When Hf2ZrNi4Ge2Si2 in Imm2 is calculated with r2SCAN+rVV10, the mean density of states in a window of roughly ±0.4 eV centred on EF is 0.355 states/eV per atom and the alloy formation enthalpy from the Immm parent compounds Zr3Ni4Ge2Si2 and Hf3Ni4Ge2Si2 is 7.051 meV per atom.

When La2Pd2Pb in P4/mbm is calculated with PBEsol, the mean density of states in a window of roughly ±0.4 eV centred on EF is 0.604 states/eV per atom.

We ran GAM on Br substituting for O in CuO in P42/mmc (1 in 16) (remark: doubtful: a missing or small moment may come from starting with too little spin, or none) and found that its mean density of states in a window of roughly ±0.4 eV centred on EF is 0.607 states/eV per atom.

We ran MVS on a phosphorus substitutional on nitrogen in Hf4CN in I41md, #109 (1-in-6 replacement) and found that its mean density of states in a window of roughly ±0.4 eV centred on EF is 0.390 states/eV per atom.

We ran HISS on a bismuth substitutional on tin in TiSnNbS6 in Cm, #8 (Bi doping level: 25%) and found that its mean density of states in a window of roughly ±0.4 eV centred on EF is 0.215 states/eV per atom.

We ran HSE06 on La2PtPdP2 in P-6m2, #187 and found that its mean density of states in a window of roughly ±0.4 eV centred on EF is 0.244 states/eV per atom.

When MnFe8Pd3 in Pmmm, #47 is calculated with PBEsol, the mean density of states in a window of roughly ±0.4 eV centred on EF is 0.941 states/eV per atom, the spin polarization around the Fermi energy is -43.19 % and the max. atomic spin moment ms is 3.392 μ_B.

We ran r2SCAN on a neutral Bi vacancy in Rh6B2Sn3Bi2 in P-62m (26-atom cell) and found that its mean density of states in a window of roughly ±0.4 eV centred on EF is 0.369 states/eV per atom.

We ran HSE03 on La2Y2O in P4/mmm, #123 and found that its mean density of states in a window of roughly ±0.4 eV centred on EF is 0.841 states/eV per atom.

We ran PBEsol on Au substituting for Ag (site 3 of 3) in Ca2Ag4ZnAl3 in P-4m2 (1 in 16) and found that its mean density of states in a window of roughly ±0.4 eV centred on EF is 0.491 states/eV per atom.

When a neutral vacancy on the zirconium sublattice in Zr2Ir3In2 in R-3m, #166 (supercell of 28 atoms) is calculated with PBEsol, the mean density of states in a window of roughly ±0.4 eV centred on EF is 0.428 states/eV per atom.

When V5Re6Si in Cmmm is calculated with PBEsol, the mean density of states in a window of roughly ±0.4 eV centred on EF is 0.492 states/eV per atom.

We ran PBEsol on an aluminum substitutional on indium in SrNi4In2 in I4/mcm, #140 (1-in-8 replacement) and found that its mean density of states in a window of roughly ±0.4 eV centred on EF is 0.816 states/eV per atom.

When ScTiIr in Pnma, #62 is calculated with HSE06, the mean density of states in a window of roughly ±0.4 eV centred on EF is 0.702 states/eV per atom.

When a gallium substitutional on cobalt (next to 1 Cu, 1 In and 6 Sb) in In3Cu2Co2Sb3 in P3m1, #156 (1-in-6 replacement) is calculated with BLYP, the mean density of states in a window of roughly ±0.4 eV centred on EF is 0.513 states/eV per atom.

When Pb substituting for Mg (4-fold site) in Mg9Si5 in P63/m (1 in 18) is calculated with HSE06, the mean density of states in a window of roughly ±0.4 eV centred on EF is 0.106 states/eV per atom.